crystal & symmetry & system & method & remark & lowest principal value of the saddle's elastic dipole less the ground state's orientation average (positive if it expands the crystal) [eV] & middle principal value of the saddle's elastic dipole less the ground state's orientation average (positive if it expands the crystal) [eV] & highest principal value of the saddle's elastic dipole less the ground state's orientation average (positive if it expands the crystal) [eV] \\
\hline
o-hafnium(IV) oxide & Pca2$_{1}$ & oxygen-vacancy-assisted migration of oxygen-site carbon, path: the lowest for long-range travel along one line, charge -2 & r2SCAN & a rival form or path lies close; not checked against measurements & -8.9 & 5.7 & 15.1 \\
cubic diindium trioxide & - & indium-vacancy-assisted migration of indium-site lanthanum, path: the lowest for long-range travel, charge -3 & PBEsol & a rival form or path lies close; not checked against measurements & -3.6 & 3.1 & 8.9 \\
β-gallium sesquioxide & C2/m & migration of the potassium interstitial, path: the lowest for long-range travel along one line, charge +1 & PBEsol & a rival form or path lies close; not checked against measurements & -16.0 & 5.6 & 7.8 \\
4H-carborundum & - & silicon-vacancy-assisted migration of silicon-site antimony, path: the lowest for long-range travel within one plane, charge +1 & r2SCAN & a rival form or path lies close; the supercell may bias an open shell's anisotropy; not checked against measurements & 5.8 & 9.3 & 33.1 \\
monoclinic zirconium(IV) oxide & P2$_{1}$/c & migration of the manganese interstitial, path: the lowest for long-range travel along one line, charge +3 & PBEsol & a rival form or path lies close; the supercell may bias an open shell's anisotropy; not checked against measurements & -0.5 & 10.6 & 18.8 \\
C & Fd-3m & Cu migration by the interstitial mechanism, path: the lowest for long-range travel, charge 0 & HSE06 & a rival form or path lies close; the same calculation in r2SCAN missed its lab check & -21.7 & -13.2 & 26.1 \\
alpha-aluminum(III) oxide & - & oxygen-vacancy-assisted migration of oxygen-site carbon, path: the lowest for long-range travel, charge 0 & PBEsol & a rival form or path lies close; not checked against measurements & -15.1 & 7.8 & 26.0 \\
diamond cubic elemental silicon & Fd$\bar{3}$m & migration of the titanium interstitial, path: the lowest for long-range travel, charge 0 & HSE06 & an unconfirmed saddle; the same calculation in r2SCAN missed its lab check & -0.1 & 3.5 & 15.5 \\